monoclinic Hf₅S₈Se₂ (C2/m, #12), 2D form, 2-layer slab | r2SCAN+D3(BJ) | energy of cleavage: 0.36 J/m2
trigonal Ca₃Mg₃Pd₅AuGa₆ (P31m, #157), middle dopant–dopant configuration | r²SCAN | average DOS within approximately ±0.4 eV of the Fermi level: 0.380 states/eV per atom
(100)-oriented orthorhombic NaCaClBr₂ surface (Cmcm, #63), d_slab = 6.2 Å | WC | conduction band minimum below the vacuum level: 1.83 eV
SnSb2Te4 (R-3m), Cu substituting for Sn, 1 in 4 | PET-MAD-S 1.6 (machine-learned potential) (remark: doubtful: it includes the strain energy of another functional's geometry) | substitution energy: 0.86 eV